antimony sulfide iodide (space group C2/m, #12), neutral interstitial helium atom, pure-element reservoirs, 36-atom supercell | r²SCAN+D3(BJ) | E_form: 0.4 eV
In3AlN2As2 (space group Pm, #6), neutral arsenic-on-indium antisite defect (site 2 of 6), pure-element reservoirs, 32-atom supercell | r²SCAN+SOC (remark: doubtful: it includes the strain energy of another functional's geometry) | E_form: 1.0 eV
BaMg2LaCo (space group P4/mmm, #123), neutral lanthanum-on-magnesium antisite defect, pure-element reservoirs, 30-atom supercell | PBEsol | E_form: 0.4 eV
CaCr2HfO6 (space group R3, #146), neutral oxygen-site vacancy (4-fold site), pure-element reservoirs, 40-atom supercell | r²SCAN+rVV10 (remark: doubtful: it includes the strain energy of another functional's geometry) | E_form: 5.5 eV
CdZn3S3Se (space group P3m1, #156), neutral zinc-site vacancy (next to 4 S), pure-element reservoirs, 32-atom supercell | MACE-MPA-0 (machine-learned potential) | E_form: 3.1 eV
CsK2CdF5 (space group Immm, #71), neutral cadmium-site vacancy, pure-element reservoirs, 36-atom supercell | PBEsol | E_form: 7.2 eV
LaFeSi3 (space group I4mm, #107), neutral iron-site vacancy, pure-element reservoirs, 25-atom supercell | PBEsol | E_form: 2.1 eV
Au3CuSn4 (space group P-3m1), neutral Au vacancy (site 3 of 4), 48-atom cell, from the pure elements | HSE06 (remark: doubtful: it includes the strain energy of another functional's geometry) | E_form: 0.8 eV
Pt5Pd3 (space group P4/mmm, #123), neutral platinum-site vacancy (site 2 of 3), 32-atom supercell, Pt-rich conditions | MACE-MPA-0 (machine-learned potential) | E_form: 0.9 eV
ZrSe2Br2 (space group C2/m, #12), neutral native selenium interstitial, pure-element reservoirs, 30-atom supercell | BEEF-vdW | E_form: 1.0 eV
Y8IrZn2 (space group P-1, #2), neutral zinc-site vacancy, pure-element reservoirs, 33-atom supercell | PBEsol | E_form: 1.4 eV
AsSeCl (space group C2/m, #12), neutral arsenic-on-selenium antisite defect, pure-element reservoirs, 36-atom supercell | HSE06+D3(BJ) (remark: doubtful: it includes the strain energy of another functional's geometry) | E_form: 1.3 eV
SrCaPt (space group F-43m, #216), neutral calcium-site vacancy, pure-element reservoirs, 48-atom supercell | PBEsol (remark: doubtful) | E_form: 0.9 eV
La5Ge2Te (space group Fmmm), neutral Te interstitial, 32-atom cell, from the pure elements | HSE06 (remark: doubtful: it includes the strain energy of another functional's geometry) | E_form: -0.4 eV
Mg2Th (space group Fd-3m, #227), neutral interstitial boron atom, 24-atom supercell, Mg-rich conditions | HSE06 (remark: doubtful: it includes the strain energy of another functional's geometry) | E_form: 1.1 eV
TiMoAl6 (space group P4/mmm), neutral Al-on-Mo antisite, 32-atom cell, from the pure elements | PET-MAD-S 1.6 (machine-learned potential) | E_form: 1.8 eV